First-principles data

Task: estimate the r2SCAN on an unrelaxed geometry taken from a crystal result for gaseous Os(C9H12)(acac)2 (C9H12 has SMILES C1=CC2CC=CC(C1)C2) (derived from a hypothetical crystal (space group P-1, 2 formula units per primitive cell) with the packing of the Ru analogue).
Answer: energy of the S = 1 state relative to the S = 0 state 231 kJ mol⁻¹

Task: estimate the DD-r2SCAN result for Cd on Zr's site in monoclinic ZrO2 (P21/c) (net spin 2 μB at charge +2 and 1 μB at charge +1) (remark: the same atoms are lower as another defect).
Answer: mass-weighted displacement ΔQ between charge states +2 and +1 2.86 amu^½ Å and maximum atomic displacement between charge states +2 and +1 0.16 Å

Task: estimate the r2SCAN+rVV10//rev-vdW-DF2 result for H2O on Ru(0001) in the presence of preadsorbed acac (2.5 ligands/nm²) (1.59 nm² cell, acac: acetylacetonate) (remark: the same calculation in rev-vdW-DF2 missed its lab check on clean surfaces; the clean surface's cell may differ in width).
Answer: shift in adsorption energy vs. the clean surface (positive if weaker) -0.81 eV

Q: What does transition-state theory on PBEsol with r2SCAN+rVV10's prefactor give for Zn/Al(111) (single adatom, B step, triangular microfacet) (remark: the same calculation in r2SCAN+rVV10 missed its lab check on barriers)?
A: The Γ_edge per path for hops along the step foot at 25 °C is 1.8e+07 s⁻¹, the Γ_edge per path for hops along the step foot at 100 °C is 1.9e+08 s⁻¹, the Γ_edge per path for hops along the step foot at 250 °C is 3e+09 s⁻¹ and the Γ_edge per path for hops along the step foot at 400 °C is 1.3e+10 s⁻¹.

Q: What does harmonic transition-state theory on RPBE//rev-vdW-DF2 give for the reaction ScBr* + H* → Sc* + HBr* on Sc/Si-terminated ScSi(010) (axes c < a < b) (remark: the path's real top is probably higher; a lower minimum lies just before the saddle; only an estimate, as no saddle converged)?
A: The log10 of the forward rate coefficient in s⁻¹ per surface site at 200 °C, for unit coverages of the reactants is -19.7, the log10 of the forward rate coefficient in s⁻¹ per surface site at 300 °C, for unit coverages of the reactants is -13.8 and the log10 of the forward rate coefficient in s⁻¹ per surface site at 400 °C, for unit coverages of the reactants is -9.7.

Q: What does optB88-vdW//rev-vdW-DF2 give for the reaction Al(CH3CH(CH2)CH3)2(Me-amd)* → Al(CH3CH(CH2)CH3)2* + Me-amd* on Al/Ru-terminated RuAl(110) (Me-amd: N,N'-dimethylacetamidinate) (remark: this method puts whole depositions too far uphill)?
A: The ΔE of reaction with adsorbates at infinite separation is 0.01 eV.

Q: What does LAK ΔSCF on r2SCAN geometries give for an In atom (neighbours O at 2.08, 2.10, 2.12 and 2.15 Å; H at 1.98 Å; nearest metal Zn at 2.82 Å; 1.98 Å from the defect) at an O vacancy holding one H (charge +1; as H on metal; the missing O was bonded to 2 In, 1 Ga and 1 Zn; nearest metals In at 2.0 Å, In at 2.1 Å, Ga at 2.7 Å, Zn at 2.9 Å and Zn at 3.0 Å) in non-crystalline In–Ga–Zn oxide with [In]:[Ga]:[Zn] = 3:2:1 (remark: not checked against measurements; a learned potential made the glass; without the cell's charged background, about 0.2 eV higher per unit of positive charge)?
A: The In 3d binding energy relative to the average for indium in the defect-free film is -0.29 eV.

Q: What does transition-state theory with Eckart tunneling on ωB97M-V//ωB97X-D3(BJ) give for the gas-phase protolysis WO(OH)F3 + H2O → WO(OH)2F2 + HF (remark: this method missed its lab check on rates)?
A: The log10 of the bimolecular rate constant in cm³/(molecule·s) at 100 °C (high-pressure limit) is -15.5, the log10 of the bimolecular rate constant in cm³/(molecule·s) at 200 °C (high-pressure limit) is -15.3, the log10 of the bimolecular rate constant in cm³/(molecule·s) at 300 °C (high-pressure limit) is -15.1 and the log10 of the bimolecular rate constant in cm³/(molecule·s) at 400 °C (high-pressure limit) is -15.0.

Q: What does HSE06 on r2SCAN geometries give for an O atom (bonded to 3 Ga; 2.46 Å from the defect) at an O vacancy holding two H (charge 0; as two H on metals; the missing O was bonded to 3 Ga; nearest metals Ga at 1.6 Å, Ga at 2.0 Å, Ga at 2.1 Å, Ga at 3.0 Å and Ga at 3.6 Å) in non-crystalline Ga2O3 (remark: such values missed their lab check; a learned potential made the glass)?
A: The ¹⁷O NMR quadrupolar coupling parameter C_Q is 5.70 MHz.

Task: estimate the DFT-HSE06 result for a pair made of a substitutional Te impurity and a substitutional C impurity in diamond cubic silicon (Fd-3m) (charge +1, spin 1/2, about C3v symmetry, nucleus: Si with 4 Si at 2.34 to 2.41 Å, 3.76 Å from the atom with the most spin, mean of 6 alike) (remark: sensitive to the k-mesh).
Answer: N↑ − N↓ in the atom's Voronoi cell 0.009 electrons, s contribution to the site's PAW-sphere spin magnetisation 0.001 electrons and p-orbital spin population in the atom's PAW sphere 0.003 electrons

Q: What does RPBE//rev-vdW-DF2 give for TiF4 on the Al-terminated (110) surface of Al3Ti precovered with 15.0 F/nm² (simulation cell of 1.4 nm² in the surface plane) (remark: the same calculation in rev-vdW-DF2 missed its lab check on clean surfaces; the surface itself rearranges; an adsorbed state may be short-lived; the layer has a lower arrangement that the search missed; may include a further rebuilding of the surface)?
A: The adsorption energy, with more negative values meaning stronger binding is 0.18 eV.

Q: What does r2SCAN molecular dynamics give for one impact of a neutral 25 eV He atom on rearranged form of amorphous Si3N4 with NH2 and NH (incident along the normal, on a line that passes 1.12 Å from N 4.2 Å below the top and 0.41 Å from Si 5.2 Å below the top, slab at 0 K, depths below the host's highest atom, negative above it) (remark: the pseudopotentials make the closest collision's repulsion too low; one trajectory, not a mean; a learned potential made the glass)?
A: The slab KE at t = 0.4 fs is 0.00 eV, the slab KE at t = 2.2 fs is 0.00 eV, the slab KE at t = 4.1 fs is 0.00 eV, the slab KE at t = 6 fs is 0.00 eV, the slab KE at t = 7.9 fs is 0.00 eV and the slab KE at t = 9.8 fs is 0.00 eV.

Q: What does DFT-r2SCAN give for an O atom (bonded to 4 In; 2.74 Å from the defect) at interstitial H (charge -1; as H on metal; nearest metals Zn at 1.7 Å, In at 1.9 Å, In at 3.1 Å, Zn at 3.2 Å and In at 3.2 Å) in non-crystalline In–Ga–Zn oxide with [In]:[Ga]:[Zn] = 4:1:1 (remark: not checked against measurements; a learned potential made the glass; usually not the lowest form at this charge; without the cell's charged background, about 0.2 eV higher per unit of positive charge; with the core hole its sign may differ)?
A: The initial-state ΔBE(O 1s) vs. the O mean in the defect-free film is -0.03 eV and the initial-state O 1s core-level shift (CLS) from the same atom's binding energy in the pristine structure is -0.19 eV.

Q: What does DFT-r2SCAN give for a pair made of a substitutional P impurity and a substitutional As impurity in germanium-I (at the measured lattice, charge 0, C3v symmetry, atom: the defect's P, with 3 Ge as neighbours)?
A: The on-site force constant along the stiffest axis (all other atoms fixed) is 14.0 eV/Å², the self-force constant along the middle principal axis with the rest of the lattice frozen is 14.0 eV/Å² and the self-force constant along the softest principal axis with the rest of the lattice frozen is 1.62 eV/Å².

Task: estimate the r2SCAN+rVV10 result for CH4 on hydroxylated α-Al2O3(0001) (5.1 terminal OH, 5.1 bridging OH per nm²) (molecularly adsorbed at 0.73 per nm²).
Answer: Bader charge on the adsorbate (net, positive for electron loss) 0.00 e and adsorption-induced change in vacuum level, ΔE_vac -0.01 eV

Q: What does PBE0-D3(BJ)/SMD//B3LYP-D4 give for the aqueous H2O2/F⁻ oxidation of the Si-C bond in Si(OSiH3)2(OH)-CH3 (a SiCOH low-k cluster model) (3 extra waters included explicitly, relative to the preassociated etchant at 1 M, multistep oxidation path) (remark: this method missed its lab check)?
A: The G_rel of the reactant complex (RC) at 25 °C, with the infinitely separated reactants set to zero is 13.1 kJ mol⁻¹, the Gibbs free energy change for forming the intermediate adduct from the separated reactants at 25 °C is 74.6 kJ mol⁻¹, the relative Gibbs free energy of transition state 2 vs. separated reactants, C–O bond forming, Si–C and O–O bonds breaking and H transfer, at 25 °C is 145.4 kJ mol⁻¹ and the relative Gibbs energy of the post-reaction complex (25 °C, separated reactants as zero) is -324.2 kJ mol⁻¹.